First-principles data

When AlPaTiO6 in P-31c is calculated with DFT-r2SCAN, the m*_DOS (electrons) is 11 m_0, the conduction band effective density of states Nc at 300 K is 8.8e+20 cm⁻³, the energy separation to the next conduction band is 0.00 eV, the hole effective mass is 3.1 m_0, the hole density-of-states effective mass is 10 m_0 and the Nv at 300 K is 8.4e+20 cm⁻³.

We ran r²SCAN+rVV10 on C₂₈H₂₆N₄NiO₁₀ in P-1 and found that its m*_DOS (electrons) is 8.4 m_0, its conduction band effective density of states Nc at 300 K is 6.1e+20 cm⁻³, its energy separation to the next conduction band of the same spin is 0.02 eV, its separation between the spin-up and spin-down conduction band minima is 0.01 eV, its hole density-of-states effective mass is 12 m_0 and its Nv at 300 K is 1.1e+21 cm⁻³.